According to ωB97M-V//ωB97X-D3(BJ), the gas-phase ion-pair formation e⁻ + HfCl3(OEt) → HfCl3⁻ + OEt⁺ (rearranged) + e⁻ (remark: not checked against measurements) has a thermodynamic energy threshold E_thr at 0 K of 10.28 eV.